Computed values

- Au₃Ru/a-HfO₂ stack: r2SCAN with HSE06 band edges (remark: a learned potential made the glass; doubtful) hole barrier 3.077 eV
- largely disordered Sr on amorphous ZrO2 with 2 O/nm² between them: r2SCAN with HSE06 band edges (remark: a learned potential made the glass; doubtful) hole barrier 4.445 eV
- a-Si₀.₉Sc₀.₁O₁.₉₅/GaN interface: r2SCAN with hybrid band edges (remark: a learned potential made the glass) hole barrier 2.041 eV
- crystalline Ti₃Ir/a-HfO₂ stack, with 2 interfacial O atoms per nm²: r2SCAN with HSE06 band edges (remark: a learned potential made the glass; doubtful) hole barrier 4.302 eV
- amorphous Si0.9Ba0.1O1.63N0.18 on GaN: r2SCAN with hybrid band edges (remark: a learned potential made the glass) hole barrier 0.555 eV
- largely disordered AlPd/a-Al₂O₃ stack, with 7 interfacial O atoms per nm²: r2SCAN with HSE06 band edges (remark: a learned potential made the glass; doubtful) hole barrier 4.056 eV
- crystalline Ti₃NbC₄/a-HfO₂ stack, with 2 interfacial O atoms per nm²: r2SCAN with HSE06 band edges (remark: a learned potential made the glass; doubtful) hole barrier 4.225 eV
- a-Zr₀.₈Sc₀.₂O₁.₉/4H-SiC interface: r2SCAN with hybrid band edges (remark: a learned potential made the glass) hole barrier 2.132 eV
- crystalline Mo₃Ag/a-HfSiO₄ stack, with 2 interfacial O atoms per nm²: r2SCAN with HSE06 band edges (remark: a learned potential made the glass; doubtful) hole barrier 4.06 eV
- amorphous Y0.6Ta0.4O1.9 on GaN: r2SCAN with hybrid band edges (remark: a learned potential made the glass) hole barrier 1.057 eV
- crystalline NbN/a-HfSiO₄ stack, with 7 interfacial O atoms per nm²: r2SCAN with HSE06 band edges (remark: a learned potential made the glass; doubtful) hole barrier 2.63 eV
- crystalline Sc/a-Al₂O₃ stack, with 4.5 interfacial O atoms per nm²: r2SCAN with HSE06 band edges (remark: a learned potential made the glass; doubtful) hole barrier 5.153 eV